Relaxed structures from a DFT study of randomly placed B atoms on Al sites in NiAl (Pm-3m); 11.8 per 100 lattice sites, or 24% of the Al sites

They can include metastable forms, forms that only their symmetry keeps from distorting, and reference structures, such as a clean host or a free molecule. Many lattices were held, and may come from another functional. Learned potentials proposed many of the starting structures, and made any amorphous part.

A periodic cell (81 Al, 25 B and 106 Ni atoms), relaxed in PBEsol with the lattice free:
212
Lattice="-2.6869 5.7012 -11.212 2.693 -11.206 -5.5091 -14.038 -2.9856 0.0827" pbc="T T T"
Al -12.675 -7.28 -15.352
B -4.499 -3.941 -15.353
Al -10.018 -6.856 -15.319
Al -1.462 -4.409 -15.29
Al -6.98 -6.873 -15.155
Al -4.113 -6.809 -15.19
Al -7.019 -4.117 -15.196
Ni -11.045 -2.68 -14.007
Ni -8.572 -8.283 -13.859
Ni -8.634 -5.586 -13.902
Ni -11.124 -8.403 -13.807
Ni -13.822 -5.799 -13.762
Ni 0.106 -5.578 -13.793
Ni -5.154 -5.095 -13.798
Ni -3.303 -3.461 -13.789
Ni -5.743 -2.64 -13.811
Ni -2.399 -6.034 -13.59
Ni -13.851 -3.276 -13.563
Ni -8.313 -2.328 -13.598
Ni -11.013 -5.185 -13.234
Al -12.734 -1.268 -12.988
B -9.587 -3.82 -12.815
B -6.782 -1.163 -12.783
B -9.871 -7.009 -12.728
Al -4.267 1.525 -12.676
Al -1.512 -1.489 -12.602
Al -4.137 -1.424 -12.587
Al -6.977 1.461 -12.575
Al -12.537 -9.995 -12.514
Al -4.333 -6.999 -12.52
Al -7.08 -6.851 -12.523
Al -7.133 -4.199 -12.521
Al -1.323 -4.204 -12.51
B -9.941 -1.63 -12.526
Al -15.279 -1.722 -12.432
Al -12.374 -6.995 -12.313
B -12.768 -4.496 -12.346
B -1.067 -6.758 -12.222
B -4.295 -4.167 -12.14
Ni -8.405 -0.5 -11.716
Ni -9.088 -5.479 -11.524
Ni -11.223 -2.849 -11.523
Ni -2.479 -8.092 -11.447
Ni -11.138 -0.21 -11.44
Ni -8.714 -8.113 -11.318
Ni -5.703 -0.11 -11.31
Ni -2.611 2.772 -11.331
Ni -2.868 -5.567 -11.163
Ni -5.573 -5.484 -11.154
Ni -8.644 -2.925 -11.218
Ni -2.861 -2.93 -11.203
Ni -5.669 -2.804 -11.205
Ni -2.844 0.025 -11.2
Ni -11.18 -8.63 -11.114
Ni -5.835 -8.324 -11.055
Ni 0.016 -8.314 -11.12
Ni -14.03 -5.678 -11.109
Ni 0.141 -5.562 -11.089
Ni -13.826 2.574 -11.109
Ni -5.678 2.862 -11.137
Ni -8.335 2.978 -11.08
Ni -13.789 -0.321 -11.039
Ni -11.129 2.883 -11.009
Ni -13.575 -3.121 -10.865
Ni -11.729 -5.128 -10.709
B -12.298 -1.407 -10.155
Al -4.027 4.171 -9.963
B -1.297 -9.371 -9.937
Al -9.919 -1.452 -9.896
Al -7.306 -6.813 -9.769
Al -7.151 -1.421 -9.805
Al -4.236 -1.418 -9.763
Al -1.392 -1.427 -9.775
Al -9.767 1.288 -9.783
Al -7.047 1.333 -9.84
Al -4.156 1.406 -9.789
Al -1.341 1.355 -9.762
Al -9.772 -9.883 -9.737
Al -7.195 -9.687 -9.665
B -4.711 -9.456 -9.712
Al -4.199 -7.07 -9.748
Al -1.454 -6.971 -9.722
Al -10.049 -6.875 -9.727
Al -1.35 -4.173 -9.689
Al -7.204 -4.142 -9.705
Al -4.265 -4.144 -9.674
Al -15.273 1.134 -9.708
Al -12.41 1.167 -9.727
Al -12.489 -10.024 -9.578
Al -9.9 -4.146 -9.612
Al -12.694 -7.087 -9.53
B -13.091 -4.616 -9.316
Ni -11.835 -2.927 -8.908
Ni -0.044 -8.485 -8.551
Ni -13.468 -0.666 -8.537
Ni -5.824 -8.236 -8.414
Ni -5.668 -0.017 -8.411
Ni -5.602 2.716 -8.443
Ni -8.43 -11.258 -8.311
Ni -0.007 -5.771 -8.345
Ni -2.843 -5.561 -8.343
Ni -5.754 -5.535 -8.337
Ni -5.751 -2.757 -8.27
Ni -2.69 -2.766 -8.267
Ni -2.749 -0.095 -8.308
Ni -8.393 2.695 -8.341
Ni -5.305 -10.74 -8.177
Ni -3.399 -8.978 -8.162
Ni -11.114 -8.525 -8.222
Ni -8.594 -8.273 -8.178
Ni -11.465 -5.504 -8.209
Ni -8.39 0.026 -8.242
Ni -14.157 -3.16 -8.13
Ni -8.733 -2.506 -8.088
Ni -3.072 3.065 -8.105
Ni -8.688 -5.537 -8.048
Ni -10.935 -0.48 -8.036
Ni -10.926 -11.073 -7.842
Ni -14.03 -5.506 -7.664
Al 1.396 -10.025 -7.179
B -9.613 -9.682 -7.13
B -12.55 -4.067 -7.143
B -1.578 -1.345 -7.112
Al -1.33 1.476 -7.064
Al -1.415 -9.855 -6.981
Al -1.529 -7.158 -6.956
Al -4.258 -6.955 -6.971
Al -12.461 1.122 -7.01
Al -7.19 -9.773 -6.889
Al 1.172 -7.27 -6.864
Al -1.351 -4.325 -6.92
Al -4.231 -4.169 -6.898
Al -7.245 -4.062 -6.857
Al -4.262 -1.442 -6.947
Al -4.173 1.244 -6.865
Al -9.865 1.407 -6.901
Al -12.698 -7.445 -6.781
Al -7.131 -6.922 -6.837
Al -10.177 -3.974 -6.8
Al -6.989 -1.293 -6.762
B -9.423 -0.973 -6.825
Al -6.892 1.473 -6.797
Al -12.48 -1.845 -6.718
B -4.053 -10.158 -6.611
Al -10.064 -6.827 -6.473
Ni -5.408 -8.701 -5.861
Ni -8.912 -11.152 -5.841
Ni -11.09 -9.093 -5.768
Ni -12.025 -5.513 -5.807
Ni -2.587 -2.74 -5.684
Ni -2.57 -0.213 -5.74
Ni -2.894 -8.654 -5.593
Ni -14.089 -3.808 -5.65
Ni -13.921 -0.133 -5.616
Ni -5.596 -11.21 -5.492
Ni -2.776 -5.554 -5.458
Ni -5.697 -5.459 -5.463
Ni -11.418 -11.654 -5.397
Ni -2.772 -11.189 -5.37
Ni -8.713 -8.48 -5.41
Ni -0.07 -5.774 -5.405
Ni -5.726 -2.923 -5.422
Ni -8.922 -2.27 -5.428
Ni -10.783 -0.506 -5.355
Ni -0.205 -8.758 -5.305
Ni -8.308 0.189 -5.317
Ni -8.4 -5.258 -5.11
Ni -11.702 -3.386 -5.011
Ni -0.177 -3.327 -4.996
Ni -5.657 0.839 -4.711
B -9.754 -3.811 -4.522
Al -1.165 1.24 -4.378
Al -6.908 -7.158 -4.257
Al -4.252 -7.084 -4.256
Al -4.298 -1.358 -4.308
Al -7.097 -9.843 -4.164
B -1.447 -4.669 -4.182
Al -12.088 -7.342 -4.06
Al -1.439 -7.224 -4.067
Al 1.375 -7.186 -4.08
B -9.251 -6.938 -4.101
B -12.824 -4.954 -4.063
B -6.644 -4.339 -4.088
Al -12.624 -1.414 -4.07
Al -3.906 -4.01 -4.041
Al -7.018 -1.318 -4.046
Al -9.81 -10.099 -3.936
Al -1.564 -1.49 -3.876
B -9.394 -0.863 -3.755
Ni -10.587 -5.373 -3.708
Ni -8.161 -3.361 -3.326
Ni -3.121 0.358 -3.302
Ni -10.508 -2.482 -3.222
Ni -13.57 -3.343 -3.102
Ni -5.542 -5.546 -2.91
Ni -0.038 -5.426 -2.917
Ni -2.803 -5.744 -2.794
Ni -5.677 -2.903 -2.834
Ni -8.146 -5.86 -2.698
Ni -0.03 -2.797 -2.63
Ni -5.436 -0.309 -2.407
Ni -3.199 -2.123 -2.241
Al -12.22 -4.676 -1.595
Al -9.649 -4.184 -1.54
Al -12.502 -1.855 -1.466
Al -7.083 -1.533 -1.352
Al -6.987 -4.248 -1.304
Al -9.749 -1.386 -1.32
B -1.395 -1.853 -1.21
B -4.473 -1.448 -0.913
Ni -2.707 -0.403 -0.483
Ni 0.011 -0.44 -0.489

A periodic cell (81 Al, 25 B and 106 Ni atoms), relaxed in PBEsol with the lattice free:
212
Lattice="0.0203 -5.4987 11.1785 -8.4173 8.2936 5.5968 -11.4734 -8.462 -2.9216" pbc="T T T"
Ni -11.542 -8.386 -2.87
Al -10.063 -7.093 -1.422
B -12.664 -7.403 -1.289
Ni -13.945 -5.851 -0.815
Ni -11.459 -8.628 -0.198
Ni -11.587 -5.916 -0.108
Ni -5.785 -2.99 0.002
Ni -8.487 -2.923 0.023
Ni -9.058 -5.376 0.099
Ni -10.896 -3.517 0.193
Al -13.052 -7.071 1.241
Al -10.16 -7.348 1.307
Al -15.498 -4.454 1.279
Al -4.259 -1.465 1.326
Al -7.002 -1.43 1.322
Al -12.812 -4.435 1.41
Al -7.132 -4.389 1.381
Al -12.659 -1.656 1.365
Al -15.522 -1.583 1.395
Al -9.908 -1.537 1.422
Al -1.525 -1.465 1.414
B -9.499 -4.056 1.68
Ni -5.838 0.544 2.2
Ni -10.962 -5.456 2.352
Ni -8.391 0.098 2.491
Ni -17.076 -3.15 2.616
Ni -2.946 0.145 2.647
Ni -8.549 -8.391 2.712
Ni -2.814 -3.083 2.666
Ni -5.715 -3.027 2.729
Ni -8.622 -5.76 2.755
Ni -5.596 -5.701 2.805
Ni -14.295 -3.183 2.832
Ni -14.027 -0.04 2.812
Ni -11.409 0.04 2.789
Ni -10.951 -3.106 2.878
Ni -14.504 -5.86 3.183
Ni -6 3.265 3.204
Ni -12.109 -7.447 3.35
Ni -8.38 -3.316 3.291
B -10.067 -7.158 3.503
Al -10.394 -9.444 3.801
B -10.352 3.809 3.838
B -6.801 -4.491 3.914
Al -9.768 1.446 3.888
Al -4.381 1.455 3.936
Al -12.688 -1.612 4.044
Al -18.281 -1.5 3.951
Al -15.562 -1.509 4.022
Al -7.076 -1.271 4.002
Al -15.818 1.239 4.005
Al -12.763 4.128 4.017
Al -13.033 -9.721 4.068
Al -12.575 -4.472 4.137
Al -9.798 -1.383 4.074
Al -4.34 -1.445 4.066
Al -7.086 -7.005 4.159
Al -4.258 -4.279 4.232
B -12.875 1.018 4.18
Al -7.161 1.455 4.199
B -15.231 -4.281 4.312
Al -1.439 -1.363 4.255
B -9.866 -3.969 4.514
B -7.098 4.087 4.741
Ni -10.7 -5.842 4.847
Ni -11.552 2.416 4.927
Ni -14.314 -7.797 4.985
Ni -16.567 -5.661 5.034
B -12.638 -6.58 5.051
Ni -11.432 -11.16 5.191
Ni -9.08 -7.816 5.161
Ni -8.312 -5.118 5.175
Ni -16.703 -3.096 5.244
Ni -6.069 -2.999 5.244
Ni -14.046 2.481 5.271
Ni -14.098 -2.953 5.448
Ni -14.183 -0.101 5.395
Ni -11.342 -0.052 5.36
Ni -8.973 3.262 5.354
Ni -10.856 4.967 5.449
Ni -11.207 -2.785 5.527
Ni -3.061 0.053 5.457
Ni -11.649 -8.27 5.567
Ni -5.83 -5.529 5.567
Ni -2.878 -2.73 5.624
Ni -17.01 -0.302 5.573
Ni -5.686 0.07 5.595
Ni -5.586 2.77 5.583
Ni -14.157 -5.501 5.705
Ni -8.51 -0.136 5.678
Ni -8.31 5.568 5.777
Ni -8.696 -2.626 5.856
Al -10.005 -9.675 6.58
B -10.045 -1.228 6.648
Al -10.007 1.508 6.632
Al -18.348 -1.922 6.739
B -4.45 1.228 6.706
Al -12.743 -9.983 6.84
Al -15.609 1.27 6.821
Al -12.599 3.899 6.813
Al -7.323 -6.971 6.854
Al -9.91 -4.388 6.902
Al -4.459 -4.071 6.945
Al -12.758 -1.471 6.883
Al -12.745 1.245 6.861
Al -7.17 1.504 6.861
Al -4.152 -6.875 6.978
Al -15.906 -6.733 7.035
Al -1.61 -4.362 7.048
Al -12.601 -4.201 6.985
Al -15.54 -4.146 7.032
Al -15.556 -1.562 6.969
Al -6.922 -1.39 7.022
Al -4.278 -1.325 7.01
B -9.698 4.417 6.993
B -10.568 -12.09 7.144
Al -10.288 -6.981 7.12
Al -7.185 -4.135 7.102
Al -13.144 -7.31 7.198
Al -6.998 4.119 7.175
Ni -17.673 -4.832 7.668
Ni -11.103 -0.052 8.04
Ni -10.889 -2.521 8.057
Ni -8.849 2.921 8.081
Ni -5.766 -8.434 8.195
Ni -8.69 -8.438 8.304
Ni -8.553 0.109 8.276
Ni -5.527 0.27 8.275
Ni -9.104 -10.94 8.365
Ni -5.697 -5.621 8.357
Ni -3.003 -2.868 8.382
Ni -14.184 -0.124 8.352
Ni -8.569 -5.693 8.495
Ni -13.948 -5.46 8.484
Ni -14.145 -2.911 8.545
Ni -8.338 -2.496 8.496
Ni -11.308 2.482 8.5
Ni -8.627 5.394 8.46
Ni -11.913 -11.392 8.651
Ni -11.188 -8.991 8.732
Ni -3.184 -5.368 8.724
Ni -11.397 -5.328 8.667
Ni -17.192 -2.743 8.653
Ni -13.724 -9.201 8.78
Ni -5.672 -2.26 9.069
B -9.805 1.319 9.241
B -4.572 -4.002 9.315
B -7.273 -0.985 9.517
Al -7.124 1.731 9.481
Al -15.311 -7.253 9.55
B -18.461 -4.159 9.562
Al -12.656 -1.457 9.588
B -7.858 3.923 9.614
Al -7.221 -9.86 9.718
Al -7.062 -7.039 9.74
Al -15.754 -4.345 9.694
Al -1.355 -4.127 9.684
Al -9.729 -4.006 9.73
Al -3.797 -0.865 9.715
B -9.575 -9.55 9.82
Al -12.598 -7.249 9.802
Al -10.002 -7.122 9.838
Al -4.256 -7.12 9.822
B -12.931 -4.289 9.903
Al -7.004 -4.208 9.857
Al -15.744 -1.444 9.895
Al -10.016 -1.133 9.898
Al -12.62 1.164 9.913
Al -10.049 3.848 9.993
B -12.462 -9.812 10.187
Ni -3.536 -3.006 10.805
Ni -5.835 -0.209 10.775
Ni -5.012 -5.176 10.909
Ni -11.525 -3.023 10.871
Ni -8.132 -2.353 10.947
Ni -8.342 0.255 10.86
Ni -14.079 -5.696 11.021
Ni -14.094 -8.614 11.145
Ni -16.812 -5.866 11.094
Ni -8.565 -5.698 11.126
Ni -11.372 -5.539 11.102
Ni -14.08 -2.834 11.117
Ni -10.497 1.575 11.066
Ni -8.32 5.29 11.138
Ni -17.466 -3.407 11.279
Ni -14.148 -0.202 11.254
Ni -2.584 -5.174 11.448
Ni -8.316 2.865 11.431
Ni -11.748 -0.62 11.657
Ni -5.911 -3.065 11.802
B -7.452 -4.303 12.163
Al -6.482 1.673 12.206
Al -9.921 -4.079 12.379
Al -15.544 -4.302 12.473
Al -12.761 -4.258 12.472
B -4.142 -4.109 12.491
Al -15.729 -1.591 12.535
Al -9.683 -1.327 12.53
B -13.2 -1.595 12.583
Al -4.326 -1.514 12.58
Al -7.085 -0.967 12.653
Al -9.118 1.27 13.032
Ni -17.563 -5.144 13.328
Ni -8.128 -2.953 13.476
Ni -11.496 -2.505 13.498
Ni -14.086 -2.888 13.881
Ni -5.394 0.124 13.97
Ni -7.797 3.243 14.049
Ni -11.023 0.036 14.055
Ni -8.542 -0.686 14.642
Al -7.055 1.277 15.247
Al -9.871 1.453 15.532
